Within ωB97M-V/C-PCM//B3LYP-D4, the aqueous cleavage of the Si-O bond of Si(CH3)(OH)2-OSiH3 (a cluster model of a low-k organosilicate) by H3PO4 with H3O⁺ (3 further explicit waters, etchant at 1 mol/L, its parts already together, associative path) (remark: this method missed its lab check) is found to have a Gibbs free energy of the reactant complex relative to the separated reactants at 25 °C of 21.4 kJ/mol, an activation free energy ΔG‡ from the isolated reactants to TS1 at 25 °C (H transfer with formation of the Si-O bond) of 95.2 kJ/mol, a free energy ΔG of the reaction intermediate referenced to infinitely separated reactants (adduct, 25 °C) of 91.2 kJ/mol, a Gibbs free energy of TS2 (Si–O bond cleavage with H transfer) relative to the separated reactants at 25 °C of 89.9 kJ/mol and a free energy of the product complex with respect to the isolated reactants at 25 °C of 46.1 kJ/mol. Within LAK on r²SCAN geometries, an O atom (bonded to 1 In and 2 Zn; 3.62 Å from the defect) at an O vacancy holding two H (charge +2; as one H on metal and a hydroxyl; the missing O was bonded to 1 In and 2 Zn; nearest metals Zn at 1.9 Å, Zn at 2.0 Å, In at 2.2 Å, Zn at 2.7 Å and Zn at 3.1 Å) in amorphous InGaZnO_x (In/Ga/Zn molar ratio 5/1/6) (remark: such values missed their lab check; a learned potential made the glass) is found to have an oxygen-17 quadrupolar coupling C_Q of 3.90 MHz. Within HSE, a Ga atom (bonded to 5 O at 1.83 to 2.17 Å; 3.6 Å from the defect's centre; 0.2 Å into the β-Ga2O3 from the interface) at interstitial H (charge +1; 0.5 Å into the amorphous Al2O3 from the interface) in a stack of amorphous Al2O3 on β-Ga2O3(-201) (remark: one small model of the interface; the glass has partly ordered) is found to have a gallium partial atomic charge (IAO scheme, ground state) of 1.16 e. the polar Pca2₁ phase of Hf0.5Zr0.5O2 with 3.12 cat.% La and H on 1.56% of anion sites (fully relaxed Zr16Hf15LaO63H supercell, one special quasi-random structure) was studied in r²SCAN+rVV10, where its effective coordination number of O equals 3.4, its average bond length of O equals 2.141 Å, its effective coordination number of H equals 2.9 and its average bond length of H equals 2.094 Å. the gas-phase dissociative ionization e⁻ + SnMe3(SMe) → SnMe3 + SMe⁺ (rearranged) + 2 e⁻ was studied in r²SCAN-D4//ωB97X-D3(BJ) (remark: not checked against measurements), where its minimum energy thermochemically required for the reaction at 0 K equals 10.92 eV. Within r²SCAN, Ag on Si's site at the 90° Shockley partial in Si (Fd-3m) (Burgers vector 1/6⟨112⟩, line along ⟨110⟩, glide plane (111), core structure: glide set, with the double-period reconstruction, one defect per 15.4 Å of line) is found to have a shortest interatomic distance from Ag in the bulk crystal (charge state 0) of 2.46 Å, a Löwdin atomic charge on Ag in the bulk (q = 0) of 0.69 e, a Hirshfeld-projected atomic moment of silver in the bulk for defect charge 0 of 0.48 Bohr magnetons and a defect-induced volume change upon relaxation in the bulk, charge 0 of 4.9 Å^3. Bi on Al's site in RhAl (Pm-3m) (rich limits set by the pure elements or spontaneous vacancies, ignoring other compounds) was studied in PBEsol on r²SCAN geometries (remark: not checked against measurements), where its heat of solution of bulk bismuth at the Rh-rich limit equals 2.61 eV and its heat of solution of bulk bismuth at the Al-rich limit equals 4.55 eV. Within rev-vdW-DF2, N2O adsorbed on Mo(110) precovered with 2.3 (EtCp) per nm² (1.75 nm² cell) (remark: an adsorbed state may be short-lived; it may split as it lands) is found to have a shortest N–Mo bond length between adsorbate and surface of 2.04 Å, a shortest O–Mo bond length between adsorbate and surface of 2.01 Å, an adsorbate N–N bond length of 1.35 Å and a length of the N–O bond in the adsorbed state of 1.47 Å. Ir(CO)3(ads) → Ir(CO)2(ads) + CO(ads) on Ir(100) was studied in harmonic transition-state theory on rev-vdW-DF2 (remark: this method missed its lab check on barriers), where its log10 k_f(200 °C) in s⁻¹ equals 11.8, its log10 k_f(300 °C) in s⁻¹ equals 12.2, its log10 k_f(400 °C) in s⁻¹ equals 12.4 and its log10 of the reverse reaction rate per site in s⁻¹ at unit coverages and 300 °C equals 8.9. Within PBEsol ΔSCF on r²SCAN+rVV10 geometries, a Si atom (in C3H9Si; bonded to 3 C, and to O of the surface) of reacted SiMe3Cl (split into C3H9Si (on O) and Cl (on Ga)) on β-phase Ga2O3 (010) facet with a hydroxyl layer of 5.8 terminally bound and 5.8 bridge-bonded OH per nm² (adsorbed at an areal density of 0.73/nm²) (remark: its lab check passed, but had no case like this; other products may be lower) is found to have a Si 2p3/2 BE (vs. E_vac of the adsorbate-free surface, one-point calibration to experiment) of 106.26 eV. Within harmonic transition-state theory on r²SCAN+rVV10//rev-vdW-DF2, H loss from adsorbed SiH4 to give SiH3* and H* on the Ni/Si termination of NiSi(111) after preadsorption of 6.9 Cl atoms nm⁻² (1.16 nm² of surface per periodic cell) (remark: the same calculation in rev-vdW-DF2 missed its lab check on clean surfaces' barriers) is found to have a log10 k_f(200 °C) in s⁻¹ of 9.1, a log10 k_f(300 °C) in s⁻¹ of 9.7 and a log10 k_f(400 °C) in s⁻¹ of 10.1. thermal ALD of Cu on Cu(111) from Cu(hfac)(vtms), then Zn(C2H5)2 (doses: 10 Pa for 2 s then 100 Pa for 10 s, with 5 s purges, hfac: hexafluoroacetylacetonate, vtms: vinyltrimethylsilane, SiC5H12) was studied in a mean-field microkinetic model on rev-vdW-DF2 (worse than guessing on published processes) (remark: this model missed its lab check; a ligand's loss in the gas isn't simulated, so a lack of growth or a window may be false; the model has no sink for the precursor's carbon, so any that stays limits growth; self-limited growth, with solid C favoured; the outcome rests on a by-product's vapour pressure, which is very unsure), where its net Cu loading per cycle at T = 100 °C equals 7.4 atoms/nm². Within r²SCAN, a Zn atom (bonded to 4 O; 2.95 Å from the defect) at an O vacancy (charge 0; the missing O was bonded to 2 Ga and 1 Zn; nearest metals Ga at 1.6 Å, Zn at 1.7 Å, Ga at 2.8 Å, Zn at 3.0 Å and Ga at 3.2 Å) in amorphous ternary oxide containing gallium and zinc in a mole ratio of 1 to 1 (remark: such values missed their lab check; a learned potential made the glass) is found to have a ⁶⁷Zn quadrupolar coupling constant C_Q of 14.2 MHz and a η_Q of 0.87. the gas-phase protolysis HfFI3 + HF → HfF2I2 + HI was studied in ωB97X-D3(BJ), where its ΔS‡(298 K, 1 bar) relative to separated reactants on the singlet surface equals -130.3 J/(mol K) and its change in zero-point energy on going from the free reactants to the singlet transition state equals -7.3 kJ/mol. Within GGA-PBEsol, the band of the O-H stretch of hydrogen-bonded OH bonded to Si (2 modes per cell) at the reacting site before the step O-Hf(C5H5)(OH)2* + H2O → O-Hf(OH)3* + CpH (earlier: HfCp(NMe2)3 binds at O-H and loses NMe2 as HNMe2, then H2O replaces the grafted group's NMe2 with OH, releasing HNMe2 (twice)) on α-cristobalite SiO2(101) with 4.9 single silanols per nm² (1.6 nm² cell) (remark: not checked against measurements; rough, from few k-points) is found to have an integrated IR absorption intensity per cell, summed over both in-plane polarisations of 3200 km/mol. a capacitor at V = 0 (film: wurtzite Ga0.67Sc0.33N (0001), both electrodes: RuAl (001) with Ru termination) (8-cation-plane film, minority cations ordered in zigzag chains, CsCl-prototype RuAl strained to the film's in-plane lattice, single domain) was studied in r²SCAN+rVV10 (remark: not checked against measurements; an interface reacted), where its zero-field OOP polarization of the mid-film geometry (layered-hexagonal ref.) equals 113.4 μC/cm2, its electric displacement field (D) at the film midplane equals 111.7 μC/cm2 and its ε_zz at the film center (relative to bulk at the same in-plane lattice) equals 0.0 %.